| Compound | Symmetry | System | Functional | Result |
|---|---|---|---|---|
| high-temperature tetragonal niobium oxide phosphate | - | neutral O vacancy (V_O) (next to 1 Nb), periodic cell with 28 atoms | optB88-vdW | net spin moment of the cell 2 μB; largest spin moment on one atom 1.108 μB |
| CoFe2Mn(110) slab | P4mm, #99 | film thickness 3.9 Å | DFT-PBEsol | mean distance to the nearest neighbour 2.355 Å; distance between the film's outermost nuclei 2.567 Å; shortest distance between two atoms 2.321 Å |